crystal & symmetry & system & theory & remark & result \\
\hline
bare (-111) surface of monoclinic ZrO2 & - & Si atom (in C3H9Si; bonded to 3 C, and to O of the surface) of reacted SiMe3F (split into C3H9Si (on O) and F (on Zr)), coverage 0.75 per nm² & r2SCAN on r2SCAN+rVV10 geometries & other products may be lower & Bader charge on Si in the ground state 2.90 e; Bader atomic charge q(Si) in the core-hole final state, hole charge counted 2.25 e; change in adsorbate Bader electron population from the ground state to the core-hole state (overestimates electron transfer) 0.26 \\
bare β-Si3N4(0001) & - & surface Si atom (bonded to 3 N, and to C of the adsorbate; 0.2 Å below the adsorbate-free surface's top heavy atom) beside reacted dicobalt hexacarbonyl tert-butylacetylene (split into C12H9Co2O6 (on N and Si) and H (on N)), coverage 0.67 per nm² & r2SCAN on r2SCAN+rVV10 geometries & the surface is metastable, as it has a lower form; other products may be lower & Bader charge on Si in the ground state 3.02 e; Bader atomic charge q(Si) in the core-hole final state, hole charge counted 2.77 e \\
Si(100)-(2×1), with one F on each dimer atom & - & Si atom (in C6H16NSi; bonded to 2 H and N, and to F of the surface) of reacted SiH3(NiPr2) (split into C6H16FNSi (with F from the slab, with no bond to the surface) and H (on Si)), coverage 0.85 per nm² & r2SCAN on r2SCAN+rVV10 geometries & other products may be lower & Bader charge on Si in the ground state 2.90 e; Bader atomic charge q(Si) in the core-hole final state, hole charge counted 2.50 e; change in adsorbate Bader electron population from the ground state to the core-hole state (overestimates electron transfer) 0.17 \\
4H-SiC & P63mc & interstitial C next to interstitial F, 4H polytype, charge -3, atom: Si with 5 C at 1.82 to 1.98 Å, 2.0 Å from the defect & r²SCAN & - & ground-state Bader charge of Si 2.79 e; Si Bader charge variation ΔQ with respect to the perfect lattice 0.06 e \\
α-cristobalite SiO2(101) with 4.9 single silanols per nm² & - & Si atom (in C4H12NOSi; bonded to H, O and N, and to O of the surface) of the adsorbed product of the step O-SiH2(NHtBu)* + OH → O-SiH(NHtBu)(OH)* + H (earlier: SiH2(NHtBu)2 binds at O-H and loses NHtBu as tBuNH2), coverage 0.61 per nm² & r2SCAN on r2SCAN+rVV10 geometries & the product may have lower forms & Bader charge on Si in the ground state 3.04 e; Bader atomic charge q(Si) in the core-hole final state, hole charge counted 2.94 e; change in adsorbate Bader electron population from the ground state to the core-hole state (overestimates electron transfer) 0.24 \\
clean, dimerized Si0.5Ge0.5(100) with p(2x2) dimer buckling & - & surface Si atom (bonded to Si and Ge, and to O of the adsorbate; 0.7 Å below the adsorbate-free surface's top heavy atom) beside reacted N2O (split into N2 (with no bond to the surface) and O (on Si)), coverage 0.82 per nm² & r2SCAN on r2SCAN+rVV10 geometries & one random arrangement of the alloy; other products may be lower & Bader charge on Si in the ground state 0.81 e \\
pristine Cu(100) & - & Si atom (bonded to N and 3 C) of intact adsorbed SiMe3(NMe2), coverage 0.99 per nm² & r2SCAN on r2SCAN+rVV10 geometries & - & Bader charge on Si in the ground state 2.86 e \\
pristine anatase TiO2(101) & - & Si atom (in Cl2HSi; bonded to H and 2 Cl, and to O of the surface) of reacted SiHCl3 (split into Cl2HSi (on O and Ti) and Cl (on Ti)), coverage 0.86 per nm² & r2SCAN on r2SCAN+rVV10 geometries & other products may be lower & Bader charge on Si in the ground state 2.90 e; Bader atomic charge q(Si) in the core-hole final state, hole charge counted 2.43 e; change in adsorbate Bader electron population from the ground state to the core-hole state (overestimates electron transfer) 0.32 \\